Simulation summary

1. Al(N(CH3)2)(CH3)2 adsorbed on Mo(321): RPBE//rev-vdW-DF2 (remark: the same calculation in rev-vdW-DF2 missed its lab check; some starts fell apart, so it may be short-lived) E_ads (negative if bound) -1.50 eV, formation energy referenced to solid Al and gas-phase CH4, NH3 and H2 1.89 eV
2. gaseous GeN, name: germanium mononitride: binary-encounter-Bethe (BEB) theory on Hartree-Fock orbitals with an ωB97M-V threshold (remark: not checked against measurements) energy of the electron-impact ionisation cross-section maximum 64 eV
3. transition state of the gas-phase oxidative addition Ru(C2H5)Cp(CO) + H2O → RuH(C2H5)Cp(OH)(CO), singlet reaction channel: ωB97X-D3(BJ) absolute value of the imaginary frequency 957 1/cm, Hirshfeld charge of the first reactant fragment 0.19 e
4. GaP (space group #216), C substituting for Ga at the (110) antiphase boundary, after a lateral shift from the ideal structure, charge state +1: r²SCAN (VASP) (remark: not checked against measurements; the reference site may not be converged) E_seg at the site nearest the fault plane, negative for binding -0.863 eV
5. gas-phase reaction BiCl2(OMe) → BiCl2 + OMe: a collision-limit estimate on ωB97M(2)//PBE0-D3(BJ) (remark: not checked against measurements) log10(k∞,max/s⁻¹) at 200 °C -10.2, log10(k∞,max/s⁻¹) at 300 °C -5.2, log10(k∞,max/s⁻¹) at 400 °C -1.6
6. amorphous In-Ga-Zn oxide (In:Ga:Zn = 2:1:1), Zn atom (bonded to 4 O; 3.53 Å from the defect) at an O vacancy holding one H (charge -1; as H on metal; the missing O was bonded to 2 Ga and 1 Zn; nearest metals Ga at 1.7 Å, Ga at 1.9 Å, Zn at 2.4 Å, Ga at 2.6 Å and Ga at 3.7 Å): DFT-r2SCAN (remark: not checked against measurements; a learned potential made the glass; the structure isn't a minimum in HSE06; metals trap two of the electrons, and in HSE06 such forms are almost never as stable as charge +1; without the cell's charged background, about 0.2 eV higher per unit of positive charge; with the core hole its sign may differ) Zn 1s XPS binding energy shift (initial-state approximation) referenced to the mean of all Zn sites in the defect-free film -0.18 eV, change in the atom's initial-state Zn 1s binding energy on introducing the defect 0.05 eV
7. HfO2 (amorphous), reaction Hf-O + NH3 → Hf-NH2 + H-O of one molecule with one Hf-O bond, for one 3.55 Å bond chosen for a low-energy transition state, attacked Hf bonded to 6 O, leaving O bonded to 3 Hf at 85°, 95° and 126° to that bond: r²SCAN+rVV10 (remark: barely checked against measurements; a learned potential made the glass; other bonds change too; probably about 0.2 eV too low, to judge by coupled cluster on molecules; the search is unsure in glasses with a metal; the attacked bond doesn't fully break) ETS − E(lowest state of the molecule beside the bond) 0.34 eV
8. SrRuO3/t-PbTiO3 (P4mm)/SrRuO3 (001) junction with SrO-terminated electrodes at zero bias (short circuit), 17 cation planes thick, ending in TiO2, cubic perovskite SrRuO3 strained to fit the film, abrupt single-domain model, with Zr in place of all the outermost cations at its top interface, polarized toward the top interface: r²SCAN+rVV10 (remark: the same calculation in HSE06 missed its lab check; sensitive to spin; a band edge is near the Fermi level in r2SCAN+rVV10, so carriers may spill into the film) Schottky barrier for electrons ΦBn (P away from the contact) 1.78 eV, electron Schottky barrier height with polarization pointing toward the interface 0.26 eV, hole barrier Φh at the interface with negative bound polarization charge 0.19 eV, Φp (P pointing toward the interface) 1.71 eV
9. a-Y2O3 on a-SiO2, O atom (bonded to 3 Y at 2.15 to 2.18 Å; 5.2 Å into the amorphous Y2O3 from the interface) in a stack: HSE06 ΔSCF (remark: atoms' shifts narrowly missed their lab check; one small model of the interface) O 1s binding energy shift relative to the average inside the amorphous Y2O3 -0.20 eV
10. oxygen vacancy (V_O) in low-density amorphous InGaZnO4 (ρ = 5.24 g/cm³), 168-atom supercell, sample 5, EF at the CBM, referenced to ½O2: HISS (remark: a learned potential made the glass; not checked against measurements; corrected for the glass's own relaxation) E_f at the most stable site (q = +2) 3.00 eV
11. B-doped wurtzite GaN with B on 4.17% of cation sites, (0001) film biaxially strained by -1%, one Ga46B2N48 SQS, P reversal in 48 f.u., lowest path found, path unconstrained: HSE06 on r²SCAN+rVV10 geometries calculated energy gap (at the transition state) 3.4 eV
12. Al(C2H5)2Cl on Al-terminated θ-CuAl2(001): detailed balance with unit sticking on optB88-vdW//rev-vdW-DF2 (remark: the same calculation in rev-vdW-DF2 missed its lab check on binding energies) log10 of the thermal desorption rate constant k_des in s⁻¹ at 200 °C 1.3, log10 of the thermal desorption rate constant k_des in s⁻¹ at 300 °C 4.0, log10 of the thermal desorption rate constant k_des in s⁻¹ at 400 °C 6.0
13. clean 2×1 Si(001) with all top-layer sites occupied by antimony, neutral Sn atom on Si's site, A = 2.36 nm² per surface cell: r²SCAN+rVV10 mean Sn–host bond length d_avg at a site in the second atomic layer 2.67 angstrom, mean length of the Sn atom's bonds to the host (in the third atomic layer (between the dimer rows)) 2.56 Å, mean length of the Sn atom's bonds to the host (in the fourth atomic layer (between the dimer rows)) 2.55 Å, mean length of the Sn atom's bonds to the host (in the fourth atomic layer (under a dimer row)) 2.51 Å, average Sn–host bond length for Sn in the sixth atomic layer 2.53 angstrom, mean length of the Sn atom's bonds to the host (in the ninth atomic layer) 2.53 Å
14. Cu2O(100) with 5.6 bridging OH per 100 Å² (model for the native oxide on copper), reaction MoO2Br2 → MoO2Br* + Br* (with one of the surface's OH pulled off it and onto the Mo), 1.43 nm² surface unit cell, gas-phase pressure of 10 Pa: transition-state theory on HSE06-D3(BJ)//r²SCAN+rVV10 (remark: r2SCAN+rVV10 missed its lab check on sticking probabilities) log10 of the reverse rate constant in s⁻¹ at 250 °C 0.8
15. Cu2As (space group P4/nmm), (110) top surface, current in that plane and perpendicular to [1-10], single crystal with fully diffuse surfaces: r²SCAN + a Boltzmann size-effect model (remark: not checked against measurements; its bulk resistivity comes from a calculation that missed its lab check) line resistivity at 295 K (5 nm CD, aspect ratio 1) 49.5 uOhm cm, line resistivity at 295 K (10 nm CD, aspect ratio 1) 32.7 uOhm cm, line resistivity at 295 K (20 nm CD, aspect ratio 1) 24.5 uOhm cm
16. gaseous MgCl⁺, singlet, cation of: magnesium monochloride: ωB97X-D3(BJ) Mg–Cl distance 2.103 angstrom
17. H-terminated Si(100)-(2×1) (one H per dimer atom), band of the rock of CH3 bonded to C (mixed with the C-C stretch of CH2 bonded to C and Si; C-C stretch of CH3 bonded to C; the 2nd highest in wavenumber of 3 such; one mode per cell) at the reacting site after the step Si-H* + Si(nPr)Cl3 → Si-Si(nPr)Cl2* + HCl, in-plane cell area of 1.2 nm²: DFT-PBEsol (remark: not checked against measurements; the product may have lower forms) infrared intensity per cell for polarization perpendicular to the surface 0.4 km/mol
18. B1 MgO, Ga at the Mg position, q = +1, n_def = 1 × 10²⁰ cm⁻³, no scattering by free carriers: PBEsol (partly with r²SCAN force constants) + T-matrix and Boltzmann transport (remark: the same calculation in r2SCAN missed its lab check on dopants that give free carriers; the defect's scattering is probably a little low) average inverse relaxation time for phonon-defect scattering at 2 THz (force-constant change ΔK only) 0.025 ns⁻¹, average inverse relaxation time for phonon-defect scattering at 3 THz (force-constant change ΔK only) 0.12 ns⁻¹, average inverse relaxation time for phonon-defect scattering at 4 THz (force-constant change ΔK only) 0.29 ns⁻¹, average inverse relaxation time for phonon-defect scattering at 6 THz (force-constant change ΔK only) 3.5 ns⁻¹, average inverse relaxation time for phonon-defect scattering at 8 THz (force-constant change ΔK only) 32 ns⁻¹, average inverse relaxation time for phonon-defect scattering at 12 THz (force-constant change ΔK only) 74 ns⁻¹
19. an adlayer of IrCp on Al/Ir-terminated IrAl(110), 1.79 nm² cell: RPBE//rev-vdW-DF2 (remark: not checked against measurements) mean energy of formation per adsorbate from Ir(s), CH4(g) and H2(g) at 0.6 per nm² 6.43 eV, mean energy of formation per adsorbate from Ir(s), CH4(g) and H2(g) at 1.1 per nm² 6.40 eV, mean energy of formation per adsorbate from Ir(s), CH4(g) and H2(g) at 1.7 per nm² 6.48 eV, mean energy of formation per adsorbate from Ir(s), CH4(g) and H2(g) at 2.2 per nm² 6.53 eV, mean energy of formation per adsorbate from Ir(s), CH4(g) and H2(g) at 2.8 per nm² 6.79 eV, mean energy of formation per adsorbate from Ir(s), CH4(g) and H2(g) at 3.4 per nm² 7.03 eV
20. amorphous SiO2 with 4.1 OH per nm², reaction O-H* + SiCl4 → O-SiCl3* + HCl (first ligand exchange), 1.45 nm² cell: transition-state theory on HSE06-D3(BJ)//r²SCAN+rVV10 (remark: r2SCAN+rVV10 missed its lab check on barriers; one patch of a glass that a learned potential made) log10(k/s⁻¹) from the adsorbed state at 300 °C 0.0, log10(k/s⁻¹) from the adsorbed state at 400 °C 1.6
21. defect complex of an oxygen vacancy and an added fluorine atom near the a-SiO2/a-InGaZnO4 heterointerface (model 2), a-SiO2 side of interface 1, d = 0.4 Å: DFT-HSE06 (remark: one site in one model; includes a wider rearrangement of the stack; not checked against measurements) E_bind of F (isolated-atom reference, positive = stable against loss of the atom), same charge +1 with and without the atom 6.74 eV, E_bind of F (isolated-atom reference, positive = stable against loss of the atom), same charge 0 with and without the atom 3.45 eV, detachment energy of fluorine as a free atom when the Fermi level lies at the valence band edge of amorphous InGaZnO4 5.02 eV, energy required to remove the F atom to a free atom, with the Fermi level at midgap of amorphous InGaZnO4 6.33 eV, binding energy of F relative to a free F atom (positive if bound), Fermi level at the CBM of amorphous InGaZnO4 5.50 eV
22. RuAl (space group Pm-3m), free-standing 1.33 nm diameter [111] nanowire, 54 atoms per repeat, as Al27Ru27: PBEsol on rescaled r²SCAN geometries (remark: not checked against measurements) energy per atom relative to the bulk crystal at 0 K 0.682 eV/atom, (E − E_bulk)/A at 0 K (A the nominal surface area) 2.75 J/m^2
23. BuSH adsorbed on bare RuO2(110), associative (non-dissociative) adsorption at 0.85 nm⁻²: vdW-DF2 (remark: at best metastable, as a reacted form is lower in r2SCAN+rVV10) shortest S_ads–Ru_surf bond distance 2.54 angstrom
24. dissociation of adsorbed CHNH2 into CNH2* and H* on Si-terminated t-WSi2(112) (tetragonal): harmonic transition-state theory on r²SCAN+rVV10//rev-vdW-DF2 (remark: the same calculation in rev-vdW-DF2 missed its lab check on barriers) log10 of the reverse rate coefficient in s⁻¹ per surface site at 300 °C, for unit coverages of the reacting species 2.6